compound & space group & system & method & remark & result \\
\hline
AgScP$_2$S$_6$ & P$\bar{3}$1c & sheet, 2L & rev-vdW-DF2 & - & theoretical direct band gap 1.927 eV \\
wurtzite GaAs & P6$_3$mc & neutral arsenic vacancy (VAs), supercell of 36 atoms, under gallium-rich conditions & SevenNet-l3i5 (machine-learned potential) & - & E$_f$ 1.87 eV \\
Mg2ZnO3 & - & (001) film, about 9 Å thick ({110} on the underlying cubic axes) & PBE & - & a-axis lattice constant 3.029 angstrom; lattice parameter b 4.275 angstrom; average nearest-neighbor distance ⟨d$_{NN}$⟩ 2.049 angstrom; vertical distance between the top and bottom atoms 7.558 angstrom \\
CsCl-type CuY & - & - & r2SCAN & - & electronic density of states near the Fermi level (within about 0.2 eV) 0.542 states/eV per atom; average v$_F$ 6.376 10⁵ m/s \\
LaBO3 & Pnma & - & PBEsol & - & theoretical energy gap 4.82 eV \\
ordered Sc$_{0.5}$Al$_{0.5}$N & R$\bar{3}$m & (11$\bar{2}$0) slab, thickness t = 6.1 Å & SCAN & - & ionization potential (IP) 4.03 eV \\
Li2NbBiO6 & R3 & Ti substituting for Nb, 1 in 4 & PBE & - & a-axis lattice constant 5.379 angstrom; c lattice constant 14.57 angstrom; average distance from the dopant site to its 6 nearest neighbors 2.003 angstrom; lattice volume change on a per-atom basis -1.060 % \\
AlScMgO$_4$ & R3m & (11$\bar{2}$0) slab, thickness t = 4.9 Å & HSE06 & - & EA 1.70 eV \\
CrTi3ZrN5 & I4mm & (110) surface, 4.3 Å film & r2SCAN & doubtful: it includes the strain energy of another functional's geometry & surface energy σ 1.43 J m⁻² \\
SnTiZrHfS$_8$ & - & sheet & PBEsol & - & average nearest-neighbor distance ⟨d$_{NN}$⟩ 2.483 angstrom; vertical distance between the top and bottom atoms 3.094 angstrom; a-axis lattice constant 3.563 angstrom; lattice parameter b 12.42 angstrom; average bond length from Hf to its 6 closest atoms 2.537 angstrom; average bond length from Zr to its 6 closest atoms 2.538 angstrom \\
sphalerite ZnSe & - & substitutional gold impurity at the zinc site (AuZn), 1 out of 16 & LDA & doubtful: it includes the strain energy of another functional's geometry & substitution energy 2.67 eV \\
MnFe6Co & P4/mmm & Pd substituting for Co, 1 in 4 & PBE & - & electronic density of states near the Fermi level (within about 0.4 eV) 0.972 states/eV per atom; degree of spin polarisation around E$_F$ 16.46 %; cell spin magnetic moment 64.79 Bohr magnetons; largest single-site spin moment (m$_{max}$) 2.426 Bohr magnetons \\